Simulation summary

When AlMeCl2 adsorbed on α-cristobalite SiO2(101) with 2.4 OSiMe3 and 2.4 OH per nm² (molecularly adsorbed at 0.61 per nm²) is calculated with r2SCAN+rVV10 (remark: distant slab atoms move, so it may depend on the cell's size; one of several forms of this termination), the shortest bond from adsorbate Al to surface O is 1.92 Å, the shortest hydrogen bond (O-H···Cl, from the surface's H to the acceptor) is 2.45 Å, the largest change in Al-Cl bond length on adsorption is 0.065 Å, the largest change in Al-C bond length on adsorption is 0.019 Å and the largest change in C-H bond length on adsorption is 0.004 Å.

When AlMe2Cl adsorbed on Mo(110), with half a layer of O in threefold hollows (2×1) (molecularly adsorbed at 0.89 per nm²) is calculated with vdW-DF2 (remark: at best metastable, as a reacted form is lower in r2SCAN+rVV10), the shortest bond from adsorbate Al to surface O is 1.87 Å.

When AlMe2(OiPr) adsorbed on hydroxylated α-Al2O3(0001), with 15.3 bridging OH per nm² (molecularly adsorbed at 0.73 per nm²) is calculated with r2SCAN+rVV10, the shortest bond from adsorbate Al to surface O is 1.91 Å, the shortest hydrogen bond (O-H···O, from the surface's H to the acceptor) is 1.65 Å, the largest change in Al-O bond length on adsorption is 0.086 Å and the largest change in Al-C bond length on adsorption is 0.033 Å.

We ran r2SCAN+rVV10 on AlMe3 adsorbed on bare rutile SnO2(110) (coverage 0.78 per nm², intact) (remark: the gap nearly closes, so it's sensitive to the cell and method; at best metastable, as a reacted form is lower in r2SCAN+rVV10) and found that its shortest bond from adsorbate Al to surface O is 1.89 Å and its largest change in Al-C bond length on adsorption is 0.064 Å.